Calculations on S solute diffusion along the fcc-Ir Σ7 (321)/[-111] symmetric tilt GB with RPBE (remark: the same calculation in r2SCAN missed its lab check) yield a segregation energy, E_seg, with respect to the most stable bulk site in Ir (negative for attraction) of -1.82 eV.